Computed values

Calculations on CsRb3TlBr5 (P1) with PBEsol yield a mean electronic relative permittivity of 2.991 and a long-wavelength refractive index (mean over directions) of 1.729.

With r²SCAN, we obtain for tetragonal Br5ClCs2Po (I4mm) a mean electronic relative permittivity of 3.455, a long-wavelength refractive index (mean over directions) of 1.859 and a birefringence (extraordinary less ordinary index) of -0.046.

Calculations on monoclinic Br2O2Sr2Zn (C2/m) ((100) biaxial strain, ε = -1%) with r²SCAN+D3(BJ)-ATM yield a mean electronic relative permittivity of 3.525 and a long-wavelength refractive index (mean over directions) of 1.878.

Calculations on cubic CaTe (F-43m) (external pressure of 1.5 GPa) with LDA yield a mean electronic relative permittivity of 4.377, a long-wavelength refractive index (mean over directions) of 2.092 and a birefringence (extraordinary less ordinary index) of 0.000.

Calculations on rhombohedral O6STe (R-3) (fixed TeSeO6 cell) with LDA (remark: doubtful) yield a mean electronic relative permittivity of 7.184 and a long-wavelength refractive index (mean over directions) of 2.680.

With r²SCAN+D4, we obtain for rhombohedral AgBrO2Sr2 (R-3m) a mean electronic relative permittivity of 3.631, a long-wavelength refractive index (mean over directions) of 1.906 and a birefringence (extraordinary less ordinary index) of -0.021.

With PBEsol, we obtain for tetragonal AcCuOTe (P4/nmm) (under biaxial strain of +2% in the (001) plane, other dimensions fixed) (remark: doubtful) a mean electronic relative permittivity of 8.623 and a long-wavelength refractive index (mean over directions) of 2.936.

Calculations on tetragonal Cd2NaP2Rb (P4mm) with r²SCAN (remark: doubtful) yield a mean electronic relative permittivity of 8.113 and a long-wavelength refractive index (mean over directions) of 2.848.

With r²SCAN, we obtain for Cs2Na2TiTe4 (C222) a mean electronic relative permittivity of 4.082 and a long-wavelength refractive index (mean over directions) of 2.021.

With PBEsol, we obtain for tetragonal AgAt4In (I-4) ((001) biaxial strain, ε = +1.6%) (remark: doubtful) a mean electronic relative permittivity of 6.254 and a long-wavelength refractive index (mean over directions) of 2.501.

Calculations on Tl2PtBr5Cl (I4mm) with PBEsol (remark: doubtful) yield a mean electronic relative permittivity of 5.634 and a long-wavelength refractive index (mean over directions) of 2.374.

With r²SCAN, we obtain for RbNa2CuS2 (I4/mmm) a mean electronic relative permittivity of 3.372, a long-wavelength refractive index (mean over directions) of 1.836 and a birefringence (extraordinary less ordinary index) of 0.180.

With PBEsol, we obtain for Zn5SSe3Te (Imm2) (remark: doubtful) a mean electronic relative permittivity of 7.597, a mean lattice thermal conductivity at 300 K of 10.67 W/(m K), a mean lattice thermal conductivity at 300 K with a single isotope of each element of 11.02 W/(m K) and a long-wavelength refractive index (mean over directions) of 2.756.

With LDA, we obtain for tetragonal CdS2Zn (P-4m2) (remark: doubtful) a mean electronic relative permittivity of 6.470 and a long-wavelength refractive index (mean over directions) of 2.544.

With r²SCAN, we obtain for rhombohedral Ba2BrSb (R-3m) a mean electronic relative permittivity of 5.793 and a long-wavelength refractive index (mean over directions) of 2.407.

Calculations on cubic GaNbO4 (F-43m) with LDA yield a mean electronic relative permittivity of 2.459, a long-wavelength refractive index (mean over directions) of 1.568 and a birefringence (extraordinary less ordinary index) of 0.000.

With EV93, we obtain for tetragonal CdHgS4Zn2 (I-42m) (fixed MgHgZn2S4 cell) a mean electronic relative permittivity of 5.904 and a long-wavelength refractive index (mean over directions) of 2.430.

Calculations on CdIn2SiN4 (I-42m) with PBEsol (remark: doubtful) yield a mean electronic relative permittivity of 7.140 and a long-wavelength refractive index (mean over directions) of 2.672.

With LDA, we obtain for tetragonal AuBeO4V (I-4) (fixed BeAgVO4 cell) (remark: doubtful) a mean electronic relative permittivity of 6.694 and a long-wavelength refractive index (mean over directions) of 2.587.

Calculations on monoclinic AgRbS2Zn (C2/c) with PBEsol (remark: doubtful) yield a mean electronic relative permittivity of 6.091 and a long-wavelength refractive index (mean over directions) of 2.468.

Calculations on orthorhombic Cl3HRb4 (Cmmm) (external pressure of 6 GPa) with r²SCAN yield a mean electronic relative permittivity of 2.565 and a long-wavelength refractive index (mean over directions) of 1.601.

Calculations on tetragonal AgAl2AsTe2 (I-4m2) with PBEsol (remark: doubtful) yield a mean electronic relative permittivity of 9.746, a mean lattice thermal conductivity at 300 K of 3.173 W/(m K), a lattice thermal conductivity across the c axis at 300 K of 3.914 W/(m K), a mean lattice thermal conductivity at 300 K with a single isotope of each element of 3.202 W/(m K) and a long-wavelength refractive index (mean over directions) of 3.122.

With r²SCAN, we obtain for orthorhombic Al2CaSe4 (Cccm) a mean electronic relative permittivity of 5.285 and a long-wavelength refractive index (mean over directions) of 2.299.

With r²SCAN, we obtain for monoclinic Ag2Pb2Se3 (C2/m) (remark: doubtful) a mean electronic relative permittivity of 12.62 and a long-wavelength refractive index (mean over directions) of 3.552.